Calculated properties

[HSE12] Sn2AuRh (P-3m1): density of states N(E) averaged over approximately EF ± 0.2 eV = 0.324 states/eV per atom
[SCAN] Rh2Mo (Cmcm): density of states N(E) averaged over approximately EF ± 0.2 eV = 0.779 states/eV per atom
[LDA] ZnPt2Sc (I4/mmm), -1.5% uniaxial strain along [100]: density of states N(E) averaged over approximately EF ± 0.2 eV = 0.286 states/eV per atom, average Fermi velocity = 7.416 10⁵ m/s, strain energy per atom = 1.629 meV per atom, applied uniaxial stress (σ > 0 for tension) = -2.143 GPa
[r²SCAN] CuRu (P4/nmm): density of states N(E) averaged over approximately EF ± 0.2 eV = 0.817 states/eV per atom, average Fermi velocity = 4.487 10⁵ m/s, polarization-averaged intraband plasma energy = 6.458 eV, ab-plane unscreened plasma frequency = 7.141 eV, unscreened plasma frequency along c = 4.812 eV, (ρλ)_avg over directions = 6.244 10⁻¹⁶ Ω m²
[r²SCAN] AlCu2Pd (F-43m): density of states N(E) averaged over approximately EF ± 0.2 eV = 0.307 states/eV per atom, average Fermi velocity = 11.04 10⁵ m/s, polarization-averaged intraband plasma energy = 8.791 eV, (ρλ)_avg over directions = 7.103 10⁻¹⁶ Ω m²
[mBEEF] GaPt2Ag (I4/mmm), on the lattice of MgPt2Ga: density of states N(E) averaged over approximately EF ± 0.2 eV = 0.247 states/eV per atom, average Fermi velocity = 10.22 10⁵ m/s
[PBEsol+SOC] Zn4Ni2Mn (R-3m): density of states N(E) averaged over approximately EF ± 0.2 eV = 0.524 states/eV per atom, maximum site-projected spin moment = 3.392 μ_B, largest orbital moment magnitude on any atom = 0.015 μ_B
[LDA (VWN)] Ti6N (P-31m): density of states N(E) averaged over approximately EF ± 0.2 eV = 0.930 states/eV per atom